DFT results

At the r²SCAN level, Bi2AsS2 (C2/m) shows a mean distance from S to its nearest neighbour of 2.591 Å.

According to r²SCAN, Ag2 Ba1 S1 Se1 Si1 Te2 (Cm, no. 8) has a mean distance from S to its nearest neighbour of 2.114 Å and a mean distance from Te to its nearest neighbour of 2.525 Å.

According to r²SCAN, Ba4 S5 Se3 Si2 (P1, no. 1) has a mean distance from S to its nearest neighbour of 2.129 Å.

At the HSE level, Al1 La1 S1 Se1 (Pm, no. 6) shows a mean distance from S to its nearest neighbour of 2.429 Å.